Fe7Si4O16 (P2_1/c)
functional: a symmetry test for piezoelectricity
maximum thickness-extensional electromechanical coupling k_t²: 0.0 %
maximum longitudinal piezoelectric coefficient d_33: 0.0 pC/N
absolute c-axis piezoelectric strain coefficient d_33: 0.0 pC/N
largest e_33 over all crystal orientations: 0.00 C/m²
maximum e31,f: 0.00 C/m²
g_33,max: 0.0 mV m/N